At the r2SCAN with HSE06 band edges level, F<sub>O</sub> in KErO<sub>2</sub> (space group R-3m) (remark: further charges may be stable) shows a N<sub>unpaired</sub> (q = +1) of 0.00 and a N<sub>unpaired</sub> (q = 0) of 1. At the r²SCAN level, the (Ga<sub>Si</sub> + Sn<sub>Ge</sub>) complex in zinc-blende SiGe (alloy with ordered site occupancy) (remark: Sn_Ge(0) can rearrange into a lower defect) shows a pairing energy (Ga<sub>Si</sub> (q = -1) + Sn<sub>Ge</sub> (q = 0) ⇌ (Ga<sub>Si</sub>–Sn<sub>Ge</sub>) (q = -1), energy released on pairing) of -0.08 eV. At the r²SCAN level, the (311) surface of AlMo4S8 (space group F-43m) (ending in Mo (out of AlMo) over 2 S and Mo) shows an E<sub>vac</sub> − E<sub>F</sub> of 4.0 eV. According to HSE, Mg<sub>In</sub> in CaInF<sub>5</sub> (space group C2/c) (remark: further charges may be stable) has a (0/−1) defect level above the top of the valence band of 1.82 eV and a (0/−1) defect level below the bottom of the conduction band of 5.55 eV. At the r²SCAN level, the BaCa<sub>3</sub>Zn<sub>2</sub>(100) surface (space group P4mm) (outermost layer half a plane of Ca<sub>2</sub>Zn, subsurface BaCaZn) shows an E<sub>vac</sub> − E<sub>F</sub> of 2.9 eV. According to r²SCAN, the GaRuO<sub>4</sub>(001) surface (space group P2<sub>1</sub>/c) (outermost layer 2 O, subsurface GaRu) has an outward displacement of the outermost O atoms relative to the slab centre of -0.03 Å. According to HSE, Al<sub>Mg</sub> in Mg<sub>3</sub>WO<sub>6</sub> (space group R-3) has a (+1/0) defect level above the top of the valence band of 3.74 eV and a (+1/0) defect level below the bottom of the conduction band of 1.07 eV. According to r2SCAN+rVV10, the (100) surface of CaBiS2F (space group P4/nmm) (ending in CaBiS2F over CaBiS2F) has a surface energy per unit area of 0.7 J/m^2.